When an In atom (in C4H10InO3; bonded to O and C, and to 2 O of the surface) of the adsorbed product of the step O-InEt2* + O3 → O-InEt(OOOEt)* (earlier: InEt3 binds at O-H and loses Et as C2H6) on low-cristobalite SiO2 (101) facet terminated by single silanols at 4.9/nm² (coverage = 0.61/nm2) is calculated with HSE06 ΔSCF on r²SCAN+rVV10 geometries (remark: not checked against measurements; the product may have lower forms), the core-level In 3d5/2 binding-energy shift (relative to In bonded to 3 C in gaseous InEt3) is 0.85 eV.
When H_{i}–Y_{Hf} in polar orthorhombic hafnium(IV) oxide (space group Pca2_1) (charge -2, C1 symmetry, local vibrational mode: the 2nd highest of 3) is calculated with HSE06 at r²SCAN's lattice, the harmonic vibrational frequency (96-site supercell, single k-point) is 1261 1/cm.